Simulation summary

formula; system; theory; remark; layer-averaged cation Bader charge (cation layer 7) [e]; layer-averaged cation Bader charge (cation layer 8) [e]
ferroelectric Pca2_1 Hf0.5Zr0.5O2(001) film sandwiched between Mo(110) electrodes under short-circuit conditions; 8 cation planes thick, ordered alloy, bcc Mo strained to fit the film, abrupt single-domain model, polarization counted from cubic fluorite, with 1/2 O removed for each outermost cation at its top interface, polarized toward the top interface, planes counted from the interface that the polarization points away from; r²SCAN+rVV10; not checked against measurements; 2.65; 2.05